Mo3VNb2 [P4/mmm] / DFT (r2SCAN) / R(450 nm): 58 % / R(550 nm): 59 % / R(633 nm): 57 % / R(650 nm): 58 %
Rh3RuZr4 [P4/mmm] / DFT (r2SCAN) / R(450 nm): 39 % / R(550 nm): 40 % / R(633 nm): 49 % / R(650 nm): 50 %
LaIr2In7 [I4/mmm] / DFT (r2SCAN) / R(450 nm): 48 % / R(550 nm): 54 % / R(633 nm): 62 % / R(650 nm): 62 %
Ga3PdSr4 [Pmm2] / DFT (r2SCAN) / R(450 nm): 46 % / R(550 nm): 46 % / R(633 nm): 52 % / R(650 nm): 53 %
Zr3CoAl3Ge2 [P-62m] / DFT (r2SCAN) / R(450 nm): 49 % / R(550 nm): 49 % / R(633 nm): 53 % / R(650 nm): 54 %
CoMn [Pm-3m] / DFT (r2SCAN) / R(450 nm): 55 % / R(550 nm): 47 % / R(633 nm): 42 % / R(650 nm): 42 %
ZnY5S4 [I4/m] / DFT (r2SCAN) / R(450 nm): 35 % / R(550 nm): 45 % / R(633 nm): 53 % / R(650 nm): 54 %
Sn2In3AuCa3 [P-62m] / DFT (r2SCAN) / R(450 nm): 53 % / R(550 nm): 63 % / R(633 nm): 63 % / R(650 nm): 63 %